Computed values

monoclinic hafnium dioxide, pair made of an O vacancy defect and Sn incorporated on the Hf sublattice, 3-fold Hf-coordinated O site, mean distance 2.08 Å, total magnetic moment 0 μB for q = +2 and 1 μB for q = +1, metastable configuration for q = +1
functional: HISS
remark: one charge is never the lowest (negative U)
total mass-weighted distortion ΔQ (+2/+1): 4.03 amu^½ Å
maximum atomic displacement between charge states +2 and +1: 0.46 angstrom